Ca2PbCoCl8 (#10) by r²SCAN+U+rVV10 shifted to the HSE06 gap -> real part of the refractive index at 589 nm with the electric field 38° off the a axis 1.82, 589 nm refractive index for polarization 37° off the c-axis 1.85, real part of the refractive index for E ∥ b at 589 nm 1.89
SrCuScSe3 (#63) by r²SCAN shifted to the HSE06 gap -> index of refraction for a-polarized light (589 nm) 3.03, real part of the refractive index for E ∥ b at 589 nm 2.91, n (E ∥ c, λ = 589 nm) 3.11
CsLiAg2Br4 (I222) by r²SCAN+rVV10 shifted to the HSE06 gap -> index of refraction for a-polarized light (589 nm) 1.96, real part of the refractive index for E ∥ b at 589 nm 1.93, n (E ∥ c, λ = 589 nm) 1.86
Mn2NbO3(PO4) (#8) by r²SCAN+U shifted to the HSE06 gap -> real part of the refractive index at 589 nm with the electric field 3° off the a axis 1.87, real part of the refractive index for E ∥ b at 589 nm 1.95, refractive index at 589 nm nearly normal to the ab plane 1.97
SrLaCuSeS2 (Cmcm) by r²SCAN+rVV10 shifted to the HSE06 gap -> index of refraction for a-polarized light (589 nm) 2.63, real part of the refractive index for E ∥ b at 589 nm 2.52, n (E ∥ c, λ = 589 nm) 2.64
K3Ca2RuO6 (C2/m) by r²SCAN shifted to the HSE06 gap -> index of refraction at 589 nm for light polarized perpendicular to the ab-plane 2.01, index of refraction for a-polarized light (589 nm) 2.08, real part of the refractive index for E ∥ b at 589 nm 2.09
CsNb(PO4)2 (#12) by r²SCAN shifted to the HSE06 gap -> 589 nm refractive index for polarization 25° off the c-axis 1.75, real part of the refractive index for E ∥ b at 589 nm 1.76, real part of the refractive index at 589 nm with the electric field 28° off the a axis 1.79
TlH2AsO4 (I-42d) by r²SCAN shifted to the HSE06 gap -> index of refraction at 589 nm for light polarized perpendicular to the c-axis 1.84, n (E ∥ c, λ = 589 nm) 1.80
Ni3OF5 (#4) by r²SCAN+U shifted to the HSE06 gap -> real part of the refractive index for E ∥ b at 589 nm 1.71, real part of the refractive index at 589 nm with the electric field 28° off the a axis 1.71, 589 nm refractive index for polarization 32° off the c-axis 1.77
SrAgSBr (#166) by r²SCAN+rVV10 shifted to the HSE06 gap -> index of refraction at 589 nm for light polarized perpendicular to the c-axis 2.22, n (E ∥ c, λ = 589 nm) 2.18
SnP2Se3S3 (#146) by r²SCAN+rVV10 shifted to the HSE06 gap -> index of refraction at 589 nm for light polarized perpendicular to the c-axis 3.16, n (E ∥ c, λ = 589 nm) 2.82
MnGe2I6 (#162) by r²SCAN+U+rVV10 shifted to the HSE06 gap -> index of refraction at 589 nm for light polarized perpendicular to the c-axis 2.90, n (E ∥ c, λ = 589 nm) 2.71
Fe2VS3 (#11) by r²SCAN+rVV10 shifted to the HSE06 gap -> 589 nm refractive index for polarization 38° off the c-axis 3.12, real part of the refractive index at 589 nm with the electric field 46° off the a axis 3.62, real part of the refractive index for E ∥ b at 589 nm 4.33
C22H22Ag2N8O6S2 (#2) by r²SCAN+rVV10 shifted to the HSE06 gap -> principal refractive index at 589 nm (54° from b) 1.70, 589 nm refractive index for polarization 26° off the c-axis 1.85, real part of the refractive index at 589 nm with the electric field 24° off the a axis 1.97
Ba3MgRu2O9 (#164) by r²SCAN shifted to the HSE06 gap -> index of refraction at 589 nm for light polarized perpendicular to the c-axis 2.72, n (E ∥ c, λ = 589 nm) 2.78
C4H10N4S2 (#14) by r²SCAN+rVV10 shifted to the HSE06 gap -> 589 nm refractive index for polarization 41° off the c-axis 1.60, real part of the refractive index for E ∥ b at 589 nm 1.86, real part of the refractive index at 589 nm with the electric field 29° off the a axis 1.92